Simulation summary

Task: estimate the LAK ΔSCF on r2SCAN geometries result for an In atom (with a share of the trapped electrons; neighbours O at 2.03, 2.11 and 2.18 Å; nearest metal In at 2.72 Å; 3.72 Å from the defect) at interstitial H (charge -1; as a hydroxyl; nearest metals Zn at 2.6 Å, Zn at 2.6 Å, In at 2.7 Å, Ga at 2.8 Å and Ga at 3.1 Å) in low-density a-InGaZnO$_4$ (ρ = 4.75 g/cm³) (remark: not checked against measurements; a learned potential made the glass; metals trap two of the electrons, and in HSE06 such forms are almost never as stable as charge +1; without the cell's charged background, about 0.2 eV higher per unit of positive charge).
Answer: In 3d core-level binding energy shift relative to the In average in the defect-free film -0.23 eV

Task: estimate the LAK ΔSCF on r2SCAN geometries result for an In atom (neighbours O at 2.10, 2.11, 2.13 and 2.31 Å; H at 1.82 and 2.29 Å; nearest metal In at 3.17 Å; 1.82 Å from the defect) at an O vacancy holding two H (charge 0; as two H on metals; the missing O was bonded to 3 In and 1 Zn; nearest metals In at 2.1 Å, In at 2.1 Å, In at 2.1 Å, In at 3.3 Å and In at 3.8 Å) in a-InGaZnO (In:Ga:Zn = 4:1:1) (remark: not checked against measurements; a learned potential made the glass; includes a lasting rearrangement of the glass).
Answer: In 3d core-level binding energy shift relative to the In average in the defect-free film -0.03 eV

Task: estimate the HSE06 ΔSCF on r2SCAN geometries result for an In atom (with a share of the trapped electrons; neighbours O at 2.13, 2.18, 2.18 and 2.45 Å; nearest metal In at 2.80 Å; 5.24 Å from the defect) at interstitial H (charge -1; as a hydroxyl; nearest metals In at 2.6 Å, In at 2.6 Å, Zn at 2.7 Å, In at 2.7 Å and Zn at 2.7 Å) in amorphous In-Zn-O with In:Zn = 1:1 (remark: not checked against measurements; a learned potential made the glass; the structure isn't a minimum in HSE06; it may ionize in a larger cell; metals trap two of the electrons, and in HSE06 such forms are almost never as stable as charge +1; includes a lasting rearrangement of the glass; without the cell's charged background, about 0.2 eV higher per unit of positive charge).
Answer: In 3d core-level binding energy shift relative to the In average in the defect-free film -0.60 eV

Q: What does r2SCAN ΔSCF give for an In atom (neighbours O at 2.04, 2.10, 2.17, 2.29 and 2.34 Å; nearest metal Zn at 3.05 Å; 2.49 Å from the defect) at interstitial H (charge +1; as a hydroxyl; nearest metals In at 2.5 Å, In at 2.6 Å, In at 2.7 Å, In at 2.7 Å and In at 3.0 Å) in amorphous In-Ga-Zn oxide (In:Ga:Zn = 5:1:3) (remark: not checked against measurements; a learned potential made the glass; without the cell's charged background, about 0.2 eV higher per unit of positive charge)?
A: The In 3d core-level binding energy shift relative to the In average in the defect-free film is 0.78 eV.

Q: What does LAK ΔSCF on r2SCAN geometries give for an In atom (neighbours O at 2.08, 2.20, 2.21, 2.26, 2.27 and 2.27 Å; nearest metal Ga at 3.07 Å) in a-InGaZnO (In:Ga:Zn = 1:3:6) (defect-free, quenched sample 2) (remark: not checked against measurements; a learned potential made the glass)?
A: The In 3d core-level binding energy shift relative to the In average in the defect-free film is -0.12 eV.

Task: estimate the LAK ΔSCF on r2SCAN geometries result for an In atom (with a share of the trapped electrons; neighbours O at 2.07, 2.21, 2.31 and 2.58 Å; nearest metal Ga at 2.70 Å; 2.06 Å from the defect) at an O vacancy holding one H (charge -1; as H on metal; the missing O was bonded to 4 In; nearest metals In at 2.1 Å, In at 2.3 Å, In at 2.3 Å, In at 2.6 Å and Ga at 3.1 Å) in amorphous In-Ga oxide (In:Ga = 1:1) (remark: not checked against measurements; a learned potential made the glass; it may ionize in a larger cell; metals trap two of the electrons, and in HSE06 such forms are almost never as stable as charge +1; without the cell's charged background, about 0.2 eV higher per unit of positive charge).
Answer: In 3d core-level binding energy shift relative to the In average in the defect-free film -1.10 eV

Task: estimate the r2SCAN ΔSCF result for an In atom (with a share of the trapped electrons; neighbours O at 2.11, 2.13, 2.31 and 2.50 Å; nearest metal In at 2.92 Å; 2.64 Å from the defect) at interstitial H (charge -1; as a hydroxyl; nearest metals In at 2.5 Å, In at 2.6 Å, In at 2.6 Å, Ga at 2.9 Å and In at 3.0 Å) in a-InGaZnO (In:Ga:Zn = 1:2:1) (remark: not checked against measurements; a learned potential made the glass; it may ionize in a larger cell; metals trap two of the electrons, and in HSE06 such forms are almost never as stable as charge +1; includes a lasting rearrangement of the glass; without the cell's charged background, about 0.2 eV higher per unit of positive charge).
Answer: In 3d core-level binding energy shift relative to the In average in the defect-free film -0.48 eV

Q: What does HSE06 ΔSCF on r2SCAN geometries give for an In atom (with a share of the trapped electrons; neighbours O at 2.12, 2.25, 2.26 and 2.30 Å; nearest metal Zn at 2.90 Å; 2.6 Å from the defect) at interstitial H (charge -1; as a hydroxyl; nearest metals In at 2.6 Å, Zn at 2.6 Å, In at 2.6 Å, In at 2.6 Å and Zn at 2.7 Å) in a-InGaZnO (In:Ga:Zn = 2:1:1) (remark: not checked against measurements; a learned potential made the glass; it may ionize in a larger cell; metals trap two of the electrons, and in HSE06 such forms are almost never as stable as charge +1; without the cell's charged background, about 0.2 eV higher per unit of positive charge)?
A: The In 3d core-level binding energy shift relative to the In average in the defect-free film is -0.94 eV.